With r2SCAN+rVV10, we obtain for one Zn atom on free-standing monolayer 1H-MoS2 with O in place of both S atoms of one column (at the transition state for passing through) a deformation energy of the sheet of 6.62 eV.